## Ag2HgBr4 (I-42m)
DD-RSH-CAM results
theoretical largest eigenvalue gap in the neighborhood of the Fermi level: 3.867 eV
theoretical HOMO-LUMO gap: 3.867 eV

## FrLiPo (P4/nmm, no. 129)
r2SCAN+SOC results
theoretical minimum direct band gap: 1.109 eV

## ordered Hg0.6Zn0.4Te (Imm2, no. 44), (100) face, 8.9-Å-thick slab
r2SCAN+D3(BJ) results
surface energy: 0.31 J/m^2

## NbP8V (C2, no. 5)
PET-OMAD-S (machine-learned potential) results
modulus of rigidity (Hill average): 77.80 GPa
isotropic Young's modulus in the Voigt–Reuss–Hill (VRH) scheme: 192.6 GPa
highest phonon frequency at q = 0 for the cell used in the calculation: 491.4 cm⁻¹
ΔE_mix vs. C2/c VP4 and C2/c NbP4: 14.90 meV per atom
Voigt-Reuss-Hill Poisson ratio ν_VRH: 0.238
longitudinal sound velocity vl (polycrystalline): 7.504 km/s

## CaF6Mn (Fm-3m, no. 225), (001) face, 4.0-Å-thick slab
PBEsol results
electron affinity χ: 5.77 eV

## Bi3Sr5 (P63/mcm, no. 193), Eu-for-Sr substitution (14-fold site), 1 in every 20 substituted
r²SCAN results
remark: doubtful: the cells may be in different spin or electronic states, so their differences needn't come from the stated change
density of electronic states g(E) within roughly 0.4 eV on either side of the Fermi level: 0.197 states/eV per atom

## C6N2Ti7W (Pm, no. 6), Pb-for-Ti substitution (site 1 of 7), 1 in every 14 substituted
MS0 results
density of electronic states g(E) within roughly 0.4 eV on either side of the Fermi level: 0.287 states/eV per atom

## ordered Cd0.5Hg0.25Zn0.25Se (Amm2, no. 38), In-for-Cd substitution, 1 in every 8 substituted
r2SCAN+SOC results
remark: doubtful: it includes the strain energy of another functional's geometry
substitution energy E_sub: 0.78 eV

## Pd2SiY (P63/mmc, no. 194), (11-20) face, 10.6-Å-thick slab
HSE06 results
density of electronic states g(E) within roughly 0.2 eV on either side of the Fermi level: 0.447 states/eV per atom

## TaCrAlC (P-6m2), (11-20) surface, 7.4 Å film
HSE12s results
net magnetization: 0.69 μB/atom

## Ge2PdY2 (P4/mbm, no. 127), neutral antisite Pd on the Y sublattice, 30 atoms per supercell
rev-vdW-DF2 results
density of electronic states g(E) within roughly 0.4 eV on either side of the Fermi level: 0.561 states/eV per atom

## As2La2Rh (P63/mmc, no. 194), (10-10) face, 11.0-Å-thick slab
PBEsol results
work function: 3.13 eV